First-principles data

- RhAl (rhodium aluminide) (Pm-3m, No. 221), substitutional Si on the Al site: DFT (r2SCAN) (remark: not checked against measurements) ΔEf relative to the most stable Si site (Rh-rich limit set by E_f = 0 for a native defect) 0.00 eV, ΔEf relative to the most stable Si site (Al-rich limit set by E_f = 0 for a native defect) 0.00 eV, relative formation energy of Si (most stable site = 0) at chemical potentials midway between the two limits 0.00 eV
- the gas-phase dissociative ionization e⁻ + AuMe(PF3) → AuMe⁺ + PF3 + 2 e⁻: r2SCAN-D4//ωB97X-D3(BJ) (remark: not checked against measurements) thermochemical threshold at 0 K 11.07 eV
- cation-codoped polar orthorhombic Hf0.5Zr0.5O2 containing In (12.5% of cation sites) and Ta (12.5% of cation sites), 0 GPa, Hf12Zr12In4Ta4O64 quasirandom supercell, single configuration: DFT (LDA) (remark: not checked against measurements) average high-frequency dielectric constant ε∞ 5.41
- CoSi (cobalt monosilicide) (P2_13, No. 198), substitutional Cu on the Co site: PBEsol + defect scattering theory (remark: not checked against measurements; only the initial slope, as a whole at.% may add far less; may not be converged with the cell's size) dρ_0/dc (c → 0) 242 μΩ cm per at.%
- bare Si(100), with buckled dimers (p(2×2)), C atom (bonded to 3 H and B; one of 3 alike) of intact adsorbed BMe3, coverage 0.85 per nm²: PBEsol ΔSCF on r2SCAN+rVV10 geometries (remark: its lab check passed, but had no case like this; at best metastable, as a reacted form is lower) C 1s binding energy (referenced to the vacuum level of the adsorbate-free surface, calibrated to one measured line) 287.68 eV
- the reaction Cu(Me-amd)* + O* → Cu* + CH3NC(CH3)(O)NCH3* on Cu(111), Me-amd: N,N'-dimethylacetamidinate: harmonic transition-state theory on r2SCAN+rVV10//rev-vdW-DF2 (remark: the same calculation in rev-vdW-DF2 missed its lab check on barriers; no saddle was found on the path) log10 of the forward rate constant in s⁻¹ at 200 °C, per site at unit coverages -4.2, log10 of the forward rate constant in s⁻¹ at 300 °C, per site at unit coverages -1.2, log10 of the forward rate constant in s⁻¹ at 400 °C, per site at unit coverages 0.8, log10 of the reverse reaction rate per site in s⁻¹ at unit coverages and 300 °C 11.8
- reaction P2* → 2 P* on Ni-terminated δ-Ni2Si(100) (axes b < a < c): harmonic transition-state theory on r2SCAN+rVV10//rev-vdW-DF2 (remark: the same calculation in rev-vdW-DF2 missed its lab check on barriers; the saddle has no imaginary mode on a rigid slab; the barrier may be too low, as DFT didn't follow the whole path) log10 of the rate constant of the forward reaction in s⁻¹ at 200 °C 10.1, log10 of the rate constant of the forward reaction in s⁻¹ at 300 °C 10.6, log10 of the rate constant of the forward reaction in s⁻¹ at 400 °C 11.0
- two-atom system of uncharged Ne and Rb in free space, lowest-energy electronic state found: scalar-relativistic r2SCAN energy of the highest occupied orbital at an internuclear distance of 3 Å -2.41 eV
- CH3C(C)C(C)CHCHCC adsorbate on Ru(0001): rev-vdW-DF2 smallest bond length between C of the adsorbate and Ru of the surface 1.93 Å, longest C–C bond in the adsorbed species 1.50 Å
- In-Ga-Zn oxide (amorphous, 1:3:2 metal atomic ratio), O atom (bonded to 1 Ga and 2 Zn at 1.85 to 1.94 Å), sample 3, generated by quenching, no defect introduced: r2SCAN with semicore states (remark: such values missed their lab check; a learned potential made the glass) ¹⁷O C_Q 5.03 MHz
- In-Ga-Zn oxide (amorphous, 2:1:1 metal atomic ratio), In atom (bonded to 4 O and 1 H; to 6 O without the defect; 2.10 Å from the defect) at an O vacancy holding one H (charge +1; as H on metal; the missing O was bonded to 2 In and 1 Ga; nearest metals In at 2.1 Å, In at 2.4 Å, Zn at 2.6 Å, Ga at 2.7 Å and Zn at 3.1 Å): DFT (r2SCAN) (remark: such values missed their lab check, which had only other elements; a learned potential made the glass) quadrupole coupling constant C_Q of ¹¹⁵In -202 MHz, electric-field-gradient (EFG) asymmetry η 0.40
- ZrO2:(Sc,F) in the polar Pca2₁ phase, 6.25% cation-site Sc and 3.12% anion-site F, fully relaxed, one Zr30Sc2O62F2 SQS, uniform switching through the tetragonal P4_2/nmc structure: DFT-PBEsol (remark: not checked against measurements) energy barrier for polarization reversal 45.2 meV per formula unit, reaction energy of polarization switching, E_final − E_initial, without dopant rearrangement 6.5 meV per formula unit, ferroelectric polarization Ps along c, half of the total reversal 2P_s 51.6 μC cm⁻²
- gaseous Hf(CH2Ph)Cl3: PBE0-D3(BJ) R(Hf-C), central atom-ligand 2.214 Å, shortest centre–ligand Hf–Cl bond length 2.319 Å, longest center-to-ligand Hf-Cl distance 2.341 Å, IAO atomic charge at the Hf center 1.27 e, q(Hf) of the central atom from Bader analysis 2.37 e
- O-site C in TiN(111)/o-phase Hf0.5Zr0.5O2/TiN(111), d = 1.4 Å from the electrode's outermost plane, interface 1, 3 Ti + 1 Zr coordination, 6.3×10¹³ cm^-2: DFT (r2SCAN) (remark: one site in one model; the defect moves or rebonds away from this site; the oxide holds a little charge at the Fermi level; only its sign was checked against measurements) electron barrier shift (positive for an increase in effective work function) -0.01 eV
- amorphous InGaZnO4 (cooled at 270 K/ps), Ga atom (bonded to 4 O at 1.79 to 1.97 Å), defect-free, quenched sample 7: LAK on r2SCAN geometries (remark: such values missed their lab check; a learned potential made the glass; the sign means little, as η is near 1) quadrupole interaction constant C_Q of the ⁷¹Ga nucleus -29.6 MHz
- bixbyite indium(III) oxide (Ia-3, No. 206), substitutional La on the In site, In(C2) site, q = 0: HSE06 (partly with r2SCAN force constants) + T-matrix (remark: not checked against measurements) phonon frequency at the scattering resonance 2.2 THz